DFT results

Re at the Σ13 (431)[-111] symmetric tilt grain boundary in bcc Mo, one solute atom per 1.01 nm² by r2SCAN meta-GGA (remark: only its sign was checked against measurements) => Rice-Wang strengthening energy per solute atom (positive = strengthening, negative = embrittling), solute in its most stable site on either fracture surface 0.26 eV, solute-induced change in work of separation, with the solute at its most stable site on either fracture surface 0.04 J/m^2
Ti in the fcc-Cu Σ9(111)/(-1-15)[1-10] asymmetric tilt GB, one solute atom per 1.00 nm² by DFT (PBEsol) (remark: only its sign in r2SCAN was checked against measurements) => Rice-Wang change in work of separation per solute atom, solute left in its as-cleaved position (negative if embrittling) 0.59 eV